Computed values

YCu3Te3 (space group #148) by HSE06 with spin-orbit coupling where it matters, averaged at 300 K, over all directions → ⟨mh*⟩ (HSE06) 0.29 m₀
MgCdSn2P4 (space group #82) by HSE06 with spin-orbit coupling where it matters, averaged at 300 K, over all directions → ⟨mh*⟩ (HSE06) 0.59 m₀
Ag2CdGeS4 (space group Pc) by HSE06 with spin-orbit coupling where it matters, averaged at 300 K, over all directions → ⟨mh*⟩ (HSE06) 1.43 m₀
AlSbTe (space group Pnma) by HSE06 with spin-orbit coupling where it matters, averaged at 300 K, over all directions → ⟨mh*⟩ (HSE06) 0.52 m₀